crystal  system  theory  remark  result
Sr3Zr2O7 in the Ruddlesden-Popper structure  zero-stress Cmc2_1 structure, axes as in the ideal tetragonal RP cell, a ≤ b  PBEsol on r2SCAN+rVV10 geometries  not checked against measurements  mean Born effective charge of O along a -2.71 e; mean Born effective charge of O along b -2.71 e; mean Born effective charge of O along c -2.64 e
F adatom on clean NiAl(110)  at an adsorbate coverage of 1.08 per square nanometre  r2SCAN+rVV10  -  deformation energy of the surface 0.18 eV; interaction energy of the deformed adsorbate and surface -4.84 eV; nonlocal dispersion term of the adsorption energy -0.04 eV; zero-point energy change on adsorption 0.05 eV; highest harmonic wavenumber of the adsorbate 751 cm-1